DFT results

When ordered AgBr0.75Cl0.25 in Amm2 is calculated with DFT-PBEsol, the mean interatomic distance between bromine and its 4 nearest neighbouring atoms is 2.661 Å. We ran DFT-PBEsol on ordered AgBr0.5Cl0.5 in Cmmm and found that its mean interatomic distance between bromine and its 4 nearest neighbouring atoms is 2.660 Å. When Na2InSbIBr5 in P1 is calculated with DFT-r2SCAN, the mean interatomic distance between bromine and its 4 nearest neighbouring atoms is 3.035 Å. We ran DFT-r2SCAN on Na2InSbI5Br in P1 and found that its mean interatomic distance between bromine and its 4 nearest neighbouring atoms is 3.050 Å.